Calculations on Ni3Sb2 in Ibam with HISS yield a volume per atom of 15.2 Å³/atom.